1. perovskite (CaTiO₃)_8 containing 1 substitutional Cd at Ca positions, stress-free cell, Pm, pseudocubic setting with a ≤ b ≤ c: r²SCAN+rVV10 (remark: not checked against measurements; the perovskite cell's tilts and polarity may come from its cation order; includes local shifts around the defects) mean Ti polar displacement along the a axis 0.000 Å, b component of the average Ti polar displacement 0.032 Å, site-averaged Ti polar displacement δ_c 0.053 Å
2. potassium- and Ta-codoped perovskite BaTiO₃ (4 K for Ba, 4 Ta for Ti, 8 f.u.), single SQS, fully relaxed, space group Cc, pseudocubic a ≤ b ≤ c: DFT (LDA) (remark: not checked against measurements; includes local shifts around the defects) mean Ti polar displacement along the a axis 0.042 Å, b component of the average Ti polar displacement 0.095 Å, site-averaged Ti polar displacement δ_c 0.095 Å
3. perovskite BaTiO₃/BaSnO₃ (110) superlattice, 2 and 2 cation planes in turn, stress-free, space group Pma2, pseudocubic axes a ≤ b: r²SCAN+rVV10 (remark: not checked against measurements) mean Ti polar displacement along the a axis 0.000 Å, b component of the average Ti polar displacement 0.000 Å, site-averaged Ti polar displacement δ_c 0.166 Å